[transition-state theory on optB88-vdW//r²SCAN+rVV10] amorphous HfO2 with 6.7 OH per 100 Å² of surface, reaction [C5H7O2]* + Hf(NEtMe)4 → NEtMe* + [C5H7O2]Hf(NEtMe)3* (Hf(NEtMe)4 = tetrakis(ethylmethylamido)hafnium) at a full inhibitor layer of acetylacetone (enol) (bound by Hacac + OH* → C5H7O2* + H2O; 3.3 per nm²), at a gas pressure of 10 Pa, in a 1.19 nm² simulation cell (remark: not checked against measurements; a higher saddle may lie on the way; a product has no bond to the surface, and might desorb; an unconfirmed saddle; crowded by its periodic images; one patch of a glass that a learned potential made; with estimated vibrations): log10 of the net turnover frequency in s⁻¹ at 150 °C, neglecting competing reactions = -24.4, log10 of the net turnover frequency in s⁻¹ at 250 °C, neglecting competing reactions = -21.1, log10 of the net turnover frequency in s⁻¹ at 350 °C, neglecting competing reactions = -18.9
[transition-state theory on ωB97M-V//r²SCAN+rVV10] amorphous SiO2 with 4.1 OH per 100 Å² of surface, reaction O-H* + AlMe2(OiPr) → O-AlMe2* + iPrOH (AlMe2(OiPr) = isopropoxodimethylaluminium) at a full inhibitor layer of acetic acid (bound by AcOH + OH* → C2H3O2* + H2O; 3.4 per nm²), at a gas pressure of 10 Pa, in a 1.45 nm² simulation cell (remark: not checked against measurements; one patch of a glass that a learned potential made; the slab has a lower form; with estimated vibrations): log10 of the net turnover frequency in s⁻¹ at 150 °C, neglecting competing reactions = 2.4, log10 of the net turnover frequency in s⁻¹ at 250 °C, neglecting competing reactions = 1.6, log10 of the net turnover frequency in s⁻¹ at 350 °C, neglecting competing reactions = 0.8
[transition-state theory on ωB97M-V//r²SCAN+rVV10] amorphous TiO2 with 4.1 OH per 100 Å² of surface, reaction [C5H7O2]* + Ru(tmm)(CO)3 → [C5H7O2]Ru(tmm)(CO)2* + CO (Ru(tmm)(CO)3 = tricarbonyl(trimethylenemethane)ruthenium) at a full inhibitor layer of acetylacetone (enol) (bound by Hacac + OH* → C5H7O2* + H2O; 2.0 per nm²), less one molecule per cell,, at a gas pressure of 10 Pa, in a 1.46 nm² simulation cell (remark: not checked against measurements; an unconfirmed saddle; one patch of a glass that a learned potential made; with estimated vibrations): log10 of the net turnover frequency in s⁻¹ at 150 °C, neglecting competing reactions = -14.2, log10 of the net turnover frequency in s⁻¹ at 250 °C, neglecting competing reactions = -11.6, log10 of the net turnover frequency in s⁻¹ at 350 °C, neglecting competing reactions = -9.9
[transition-state theory on r²SCAN+rVV10] clean Ru(0001) surface, reaction RuO4 → RuO3* + O* at a full inhibitor layer of butyl(dimethylamino)dimethylsilane (bound by SiMe2(nBu)(NMe2) → SiC8H20N* + ½ H2; 1.9 per nm²), less one molecule per cell,, at a gas pressure of 10 Pa, in a 1.57 nm² simulation cell (remark: not checked against measurements; an unconfirmed saddle; with estimated vibrations): log10 of the net turnover frequency in s⁻¹ at 150 °C, neglecting competing reactions = 4.3, log10 of the net turnover frequency in s⁻¹ at 250 °C, neglecting competing reactions = 4.3, log10 of the net turnover frequency in s⁻¹ at 350 °C, neglecting competing reactions = 4.2
[transition-state theory on ωB97M-V//r²SCAN+rVV10] hydrogen-terminated 4H-SiC(0001) surface with one H bonded to each topmost Si, reaction Si-H* + aniline → Si-NHPh* + H2, at a gas pressure of 10 Pa, in a 0.98 nm² simulation cell (remark: r2SCAN+rVV10 missed its lab check on sticking probabilities; on the hexagonally stacked one of this polytype's two terraces): log10 of the net turnover frequency in s⁻¹ at 150 °C, neglecting competing reactions = -19.9, log10 of the net turnover frequency in s⁻¹ at 250 °C, neglecting competing reactions = -16.3, log10 of the net turnover frequency in s⁻¹ at 350 °C, neglecting competing reactions = -13.8, log10 of the net turnover frequency in s⁻¹ at 450 °C, neglecting competing reactions = -12.0
[transition-state theory on r²SCAN+rVV10] clean W(110) surface, reaction HfCp2Me2 → Hf(C5H5)2Me* + Me* (HfCp2Me2 = bis(cyclopentadienyl)dimethylhafnium) at a full inhibitor layer of butylphosphonic acid (bound by BuPO3H2 → PC4H10O3* + ½ H2; 5.4 per nm²), at a gas pressure of 10 Pa, in a 1.48 nm² simulation cell (remark: not checked against measurements; a surface atom is drawn up, over an unknown barrier; from a constrained structure, not a true saddle; its electronic state is in doubt; the final products' energy is unknown; the inhibitors move aside, over an unknown barrier; with estimated vibrations): log10 of the net turnover frequency in s⁻¹ at 150 °C, neglecting competing reactions = -134.3, log10 of the net turnover frequency in s⁻¹ at 250 °C, neglecting competing reactions = -109.4, log10 of the net turnover frequency in s⁻¹ at 350 °C, neglecting competing reactions = -92.4
[transition-state theory on rev-vdW-DF2//r²SCAN+rVV10] bare TiN(100), reaction Si(nPr)Cl3 → SiC3H7Cl2* + Cl* (Si(nPr)Cl3 = trichloro(propyl)silane), 1.16 nm² cell, gas at 10 Pa (remark: this method missed its lab check on sticking probabilities; its electronic state is in doubt; with estimated vibrations): log10 of the net turnover frequency in s⁻¹ at 150 °C, neglecting competing reactions = -1.7, log10 of the net turnover frequency in s⁻¹ at 250 °C, neglecting competing reactions = 0.9, log10 of the net turnover frequency in s⁻¹ at 350 °C, neglecting competing reactions = 0.8, log10 of the net turnover frequency in s⁻¹ at 450 °C, neglecting competing reactions = 0.3
[transition-state theory on rev-vdW-DF2//r²SCAN+rVV10] bare Mo(110), reaction MoCp2H2 → MoH(C5H5)2* + H* (MoCp2H2 = bis(cyclopentadienyl)dihydridomolybdenum) at a full inhibitor layer of bis(dimethylamino)dimethylsilane (bound by SiMe2(NMe2)2 → SiC6H17N2* + ½ H2; 2.0 per nm²), 1.54 nm² cell, gas at 10 Pa (remark: not checked against measurements; from a constrained structure, not a true saddle; other bonds change too; the inhibitors move aside, over an unknown barrier; the top may be a constrained point on the way into the layer; with estimated vibrations): log10 of the net turnover frequency in s⁻¹ at 150 °C, neglecting competing reactions = -14.3, log10 of the net turnover frequency in s⁻¹ at 250 °C, neglecting competing reactions = -11.8, log10 of the net turnover frequency in s⁻¹ at 350 °C, neglecting competing reactions = -10.0
[transition-state theory on optB88-vdW//r²SCAN+rVV10] amorphous Al2O3 with 7.2 OH per 100 Å² of surface, reaction [C5H7O2]* + MoO2Cl2 → Cl* + [C5H7O2]MoO2Cl* at a full inhibitor layer of acetylacetone (enol) (bound by Hacac + OH* → C5H7O2* + H2O; 3.6 per nm²), at a gas pressure of 10 Pa, in a 1.11 nm² simulation cell (remark: not checked against measurements; a product has no bond to the surface, and might desorb; from a constrained structure, not a true saddle; one patch of a glass that a learned potential made; the product can fall back, so it assumes a further step that takes 1 s; the slab has a lower form; with estimated vibrations): log10 of the net turnover frequency in s⁻¹ at 250 °C, neglecting competing reactions = -7.7, log10 of the net turnover frequency in s⁻¹ at 400 °C, neglecting competing reactions = -6.1, log10 of the net turnover frequency in s⁻¹ at 550 °C, neglecting competing reactions = -5.8
[transition-state theory on r²SCAN+rVV10] amorphous Si3N4, surface groups: 4.3 NH2/nm² + 4.3 NH/nm², reaction [C4H10O3Si]H* + MoO2Cl2 → [C4H10O3Si]MoO2Cl* + HCl at a full inhibitor layer of butyltrihydroxysilane (bound by Si(nBu)(OH)3 + NH2* → SiC4H11O3* + NH3; 3.4 per nm²), less one molecule per cell,, at a gas pressure of 10 Pa, in a 1.16 nm² simulation cell (remark: not checked against measurements; its edge-sharing tetrahedra may be unusually reactive; one patch of a glass that a learned potential made; the reference layer relaxed to a lower form; the slab has a lower form; with estimated vibrations): log10 of the net turnover frequency in s⁻¹ at 250 °C, neglecting competing reactions = 0.8, log10 of the net turnover frequency in s⁻¹ at 400 °C, neglecting competing reactions = 0.4, log10 of the net turnover frequency in s⁻¹ at 550 °C, neglecting competing reactions = 0.1
[transition-state theory on HSE06-D3(BJ)//r²SCAN+rVV10] (110) face of silicon in which every outermost atom carries one hydrogen atom, reaction Si-H* + SiH3Cl → Si-Cl* + SiH4, at a gas pressure of 10 Pa, in a 1.25 nm² simulation cell (remark: r2SCAN+rVV10 missed its lab check on sticking probabilities): log10 of the net turnover frequency in s⁻¹ at 150 °C, neglecting competing reactions = -18.2, log10 of the net turnover frequency in s⁻¹ at 250 °C, neglecting competing reactions = -14.6, log10 of the net turnover frequency in s⁻¹ at 350 °C, neglecting competing reactions = -12.1, log10 of the net turnover frequency in s⁻¹ at 450 °C, neglecting competing reactions = -10.3
[transition-state theory on HSE06-D3(BJ)//r²SCAN+rVV10] hydroxylated m-ZrO2(-111) surface (4.5 bridging OH/nm²), reaction [C2H3O2]* + Hf(NMe2)4 → NMe2* + [C2H3O2]Hf(NMe2)3* (Hf(NMe2)4 = tetrakis(dimethylamido)hafnium) at a full inhibitor layer of acetic acid (bound by AcOH + OH* → C2H3O2* + H2O; 4.5 per nm²), less one molecule per cell,, at a gas pressure of 10 Pa, in a 1.33 nm² simulation cell (remark: not checked against measurements; an unconfirmed saddle; in the adsorbed product the ligand only bridges to the surface; the product can fall back, so it assumes a further step that takes 1 s; with estimated vibrations): log10 of the net turnover frequency in s⁻¹ at 150 °C, neglecting competing reactions = -14.7, log10 of the net turnover frequency in s⁻¹ at 250 °C, neglecting competing reactions = -16.0, log10 of the net turnover frequency in s⁻¹ at 350 °C, neglecting competing reactions = -16.8
[transition-state theory on rev-vdW-DF2//r²SCAN+rVV10] bare cubic TaN(100), distorted, reaction MoO2Cl2 → MoO2Cl* + Cl*, at a gas pressure of 10 Pa, in a 1.54 nm² simulation cell (remark: this method missed its lab check on sticking probabilities; a higher saddle may lie on the way; a structure isn't fully relaxed; its electronic state is in doubt; the ideal slab's distortion is peculiar to this cell; the product can fall back, so it assumes a further step that takes 1 s; the product is barely a minimum; the saddle may be that of another motion): log10 of the net turnover frequency in s⁻¹ at 150 °C, neglecting competing reactions = -10.0, log10 of the net turnover frequency in s⁻¹ at 250 °C, neglecting competing reactions = -8.0, log10 of the net turnover frequency in s⁻¹ at 350 °C, neglecting competing reactions = -6.7, log10 of the net turnover frequency in s⁻¹ at 450 °C, neglecting competing reactions = -5.7
[transition-state theory on optB88-vdW//r²SCAN+rVV10] clean Cu(111) surface, reaction [C4H9S]* + Ru(EtCp)2 → EtCp* + [C4H9S]Ru(EtCp) (Ru(EtCp)2 = bis(ethylcyclopentadienyl)ruthenium) at a full inhibitor layer of butanethiol (bound by BuSH → C4H9S* + ½ H2; 6.1 per nm²), less one molecule per cell,, at a gas pressure of 10 Pa, in a 1.48 nm² simulation cell (remark: not checked against measurements; a higher saddle may lie on the way; an inhibitor lifts off the surface, over an unknown barrier; an unconfirmed saddle; includes a rearrangement of the surface; the top may be a constrained point on the way into the layer; with estimated vibrations): log10 of the net turnover frequency in s⁻¹ at 150 °C, neglecting competing reactions = -27.3, log10 of the net turnover frequency in s⁻¹ at 250 °C, neglecting competing reactions = -21.3, log10 of the net turnover frequency in s⁻¹ at 350 °C, neglecting competing reactions = -17.2
[transition-state theory on r²SCAN+rVV10] amorphous WO3 slab with a surface OH density of 4.1 per nm², modeling the native oxide on tungsten, reaction O-H* + MoO2Cl2 → O-MoOCl2(OH)*, at a gas pressure of 10 Pa, in a 1.46 nm² simulation cell (remark: this method missed its lab check on sticking probabilities; one patch of a glass that a learned potential made; the product can fall back, so it assumes a further step that takes 1 s; with estimated vibrations): log10 of the net turnover frequency in s⁻¹ at 150 °C, neglecting competing reactions = -3.6, log10 of the net turnover frequency in s⁻¹ at 250 °C, neglecting competing reactions = -5.6, log10 of the net turnover frequency in s⁻¹ at 350 °C, neglecting competing reactions = -6.9, log10 of the net turnover frequency in s⁻¹ at 450 °C, neglecting competing reactions = -7.9
[transition-state theory on r²SCAN+rVV10] clean C54-TiSi2(001) surface, reaction AcOH → C2H3O2* + H* (by C-H scission; AcOH = acetic acid), at a gas pressure of 10 Pa, in a 1.57 nm² simulation cell (remark: this method missed its lab check on sticking probabilities; assumes that the H is carried off; includes a rearrangement of the surface; other bonds change too; the slab has a lower form; with estimated vibrations): log10 of the net turnover frequency in s⁻¹ at 150 °C, neglecting competing reactions = -6.4, log10 of the net turnover frequency in s⁻¹ at 250 °C, neglecting competing reactions = -2.7, log10 of the net turnover frequency in s⁻¹ at 350 °C, neglecting competing reactions = -0.1, log10 of the net turnover frequency in s⁻¹ at 450 °C, neglecting competing reactions = 1.3